Computed values

| formula | symmetry | functional | remark | result |
|---|---|---|---|---|
| Cd(0001) bonded to Sc<sub>2</sub>O<sub>3</sub>(110) (bixbyite structure) | - | r2SCAN+rVV10 | this method failed a lab check: a work of adhesion's change between two substrates | work of separation (WoS) 0.710 J m⁻²; work of adhesion (limited to the metal's work of cohesion) 0.711 J m⁻²; equilibrium contact angle 56.8 ° |
| SrTl(110) [Pm-3m]/AlP(110) [F-43m] | - | r2SCAN+rVV10 with HSE06 band edges | this method failed a lab check: a barrier's change between two metals on one substrate | electron Schottky barrier 0.532 eV; hole Schottky barrier 1.73 eV |
| Pm-3m Cu3Au(100) on P4/nmm LaSF(001) | - | r2SCAN+rVV10 | this method failed a lab check: work of separation | work of interfacial separation 1.46 J m⁻² |
| film of Li<sub>2</sub>CeP<sub>2</sub>(0001) [P-3m1] on Sr<sub>4</sub>As<sub>2</sub>O(001) [I4/mmm] | - | r2SCAN+rVV10 | - | work of interfacial separation 0.840 J m⁻²; d<sub>min</sub> (film–substrate) 2.47 Å; potential step due to the interface dipole -0.796 eV |
| Zr3TiN | C2/m | r²SCAN | - | theoretical VBM–CBM gap 0.00 eV |
| trigonal BaZnO<sub>2</sub>(02-21) slab | No. 152 | r²SCAN | - | surface energy γ 0.91 J m⁻² |
| film of ScGe(010) [Cmcm] on Cu(111) [Fm-3m], fit 4 | - | r2SCAN+rVV10 | - | work of interfacial separation 2.29 J m⁻²; d<sub>min</sub> (film–substrate) 2.51 Å; contact potential across the interface -2.18 eV |
| monolayer GaS on NbSe2 | - | r2SCAN+rVV10 with HSE06 band edges | this method failed a lab check: a barrier's change between two contacts, against spectra | electron Schottky barrier 2.02 eV; hole Schottky barrier 1.25 eV |
| Fm-3m ThN(100) on C2/m Lu2Si2O7(110) | - | r2SCAN+rVV10 | - | d<sub>min</sub> (film–substrate) 2.34 Å; potential step due to the interface dipole -0.167 eV |
| monoclinic InAlTe<sub>3</sub> | No. 9 | HSE | - | HSE06 minimum same-k energy spacing from the lowest conduction band to the next near the conduction band minimum (up to 5 eV) 0.18 eV |
| tetragonal Ga<sub>2</sub>GeSe | No. 122 | derived from HSE06 and from an estimate of the branch point (r2SCAN+rVV10) | - | shifted charge neutrality level (CNL) relative to the CBM -0.873 eV |
| Cu<sub>2</sub>CdGeTe<sub>4</sub>(001) [I-42m] with a LaOS(201) [Cmce] overlayer | - | r2SCAN+rVV10 with HSE06 band edges | - | valence-band edge of LaOS above that of Cu<sub>2</sub>CdGeTe<sub>4</sub> -0.349 eV; conduction-band edge of LaOS above that of Cu<sub>2</sub>CdGeTe<sub>4</sub> 1.64 eV |
| film of Mg(0001) [P6<sub>3</sub>/mmc] on Ti<sub>5</sub>Si<sub>3</sub>(0001) [P6<sub>3</sub>/mcm] | - | r2SCAN+rVV10 | - | work of interfacial separation 1.85 J m⁻²; d<sub>min</sub> (film–substrate) 2.62 Å; contact potential across the interface -0.515 eV |
| film of SiO<sub>2</sub>(001) [P4<sub>1</sub>2<sub>1</sub>2] on Ta<sub>2</sub>O<sub>5</sub>(110) [C2/c], fit 2 | - | r2SCAN+rVV10 | - | work of interfacial separation 2.24 J m⁻²; d<sub>min</sub> (film–substrate) 1.66 Å; potential step due to the interface dipole 2.52 eV |
| Al<sub>5</sub>C<sub>3</sub>N(0001) [P6<sub>3</sub>/mmc] with a GaSe(0001) [P6<sub>3</sub>/mmc] overlayer | - | r2SCAN+rVV10 with HSE06 band edges | - | valence-band edge of GaSe above that of Al<sub>5</sub>C<sub>3</sub>N -0.656 eV; conduction-band edge of GaSe above that of Al<sub>5</sub>C<sub>3</sub>N -1.16 eV |
| Ba<sub>2</sub>PbO<sub>4</sub>(001) [I4/mmm] with a CdS(10-10) [P6<sub>3</sub>mc] overlayer | - | r2SCAN+rVV10 with HSE06 band edges | - | valence-band edge of CdS above that of Ba<sub>2</sub>PbO<sub>4</sub> 0.557 eV; conduction-band edge of CdS above that of Ba<sub>2</sub>PbO<sub>4</sub> 0.339 eV |
| HfN(100) [Fm-3m]/K<sub>2</sub>O(111) [Fm-3m] | - | r2SCAN+rVV10 with HSE06 band edges | this method failed a lab check: a barrier's change between two metals on one substrate | electron Schottky barrier 1.80 eV; hole Schottky barrier 1.41 eV |
| 4H SiC(10-10) on Fd-3m ZnGa2O4(111) | - | r2SCAN+rVV10 with HSE06 band edges | - | valence-band edge of SiC above that of ZnGa<sub>2</sub>O<sub>4</sub> 2.69 eV; conduction-band edge of SiC above that of ZnGa<sub>2</sub>O<sub>4</sub> 1.41 eV |
| film of Ge(110) [Fd-3m] on HfO<sub>2</sub>(110) [Pca2<sub>1</sub>] | - | r2SCAN+rVV10 | - | work of interfacial separation 1.15 J m⁻²; d<sub>min</sub> (film–substrate) 1.84 Å; potential step due to the interface dipole 1.79 eV |
| 1L-LaOI/1L-MoSi<sub>2</sub>N<sub>4</sub> | - | r2SCAN+rVV10 | - | interlayer binding energy 14.1 meV Å⁻²; separation between the two sheets 3.55 Å; interface dipole barrier 0.0479 eV |
| Mo3Hf on amorphous ZrO2 | - | r2SCAN with HSE06 band edges | a learned potential made the glass; doubtful | hole Schottky barrier 3.99 eV |
| GeO<sub>2</sub> in contact with GaN | - | dielectric-dependent PBE0 | a learned potential made the glass | theoretical E<sub>g</sub> (insulator) 6.64 eV |
| MgCl2 on MoSi2N4 | - | HSE06 with r2SCAN's spin-orbit shift | - | theoretical E<sub>g</sub>(MoSi<sub>2</sub>N<sub>4</sub>) 2.40 eV; theoretical E<sub>g</sub>(MgCl<sub>2</sub>) 7.44 eV |
| LaCrO3 (110) covered by Al4CO4 (010) | - | r2SCAN+rVV10 with HSE06 band edges | - | valence-band edge of Al<sub>4</sub>CO<sub>4</sub> above that of LaCrO<sub>3</sub> -0.824 eV; conduction-band edge of Al<sub>4</sub>CO<sub>4</sub> above that of LaCrO<sub>3</sub> -0.0222 eV |
| PbO on TiNBr | - | r2SCAN+rVV10 with HSE06 band edges | unreliable, as it has next to no gap; this method failed a lab check: barrier for holes | valence-band edge of TiNBr above that of PbO -0.678 eV |
| Au(111) on BaO-ended BaZrO3(001) (cubic perovskite structure) | - | r2SCAN+rVV10 with HSE06 band edges | - | electron Schottky barrier 3.13 eV |
| film of CdTe(100) [F-43m] on La<sub>2</sub>O<sub>3</sub>(0001) [P-3m1] | - | r2SCAN+rVV10 | - | work of interfacial separation 0.497 J m⁻²; d<sub>min</sub> (film–substrate) 2.24 Å; potential step due to the interface dipole 0.841 eV |
| TaSi<sub>2</sub>(0001) [P6<sub>4</sub>22]/AlInAs<sub>2</sub>(100) [P-4m2] [zincblende (110)] | - | r2SCAN+rVV10 with HSE06 band edges | this method failed a lab check: a barrier's change between two metals on one substrate | electron Schottky barrier 0.614 eV; hole Schottky barrier 0.784 eV |
| NiAl(110) [Pm-3m]/TiO<sub>2</sub>(100) [P4<sub>2</sub>/mnm], fit 2 | - | r2SCAN+rVV10 with HSE06 band edges | this method failed a lab check: a barrier's change between two metals on one substrate | electron Schottky barrier 0.462 eV; hole Schottky barrier 2.91 eV |
| YSi<sub>2</sub>(11-20) [P6/mmm]/Sr<sub>4</sub>As<sub>2</sub>O(001) [I4/mmm] | - | r2SCAN+rVV10 with HSE06 band edges | this method failed a lab check: a barrier's change between two metals on one substrate | electron Schottky barrier 0.908 eV; hole Schottky barrier 0.840 eV |
| tetragonal HfTaAl<sub>6</sub> | No. 123 | r²SCAN | - | mass density 6.64 g/cm³; signed distance to the hull of all other phases (positive above) 8 meV atom⁻¹; E<sub>coh</sub> 4.88 eV/atom; density of states at the Fermi level 0.20 per eV per atom |
| film of InSbS<sub>3</sub>(001) [Pnma] on Ag<sub>2</sub>BaGeS<sub>4</sub>(110) [I-42m] | - | r2SCAN+rVV10 | - | work of interfacial separation 0.497 J m⁻²; d<sub>min</sub> (film–substrate) 2.43 Å; potential step due to the interface dipole -0.00885 eV |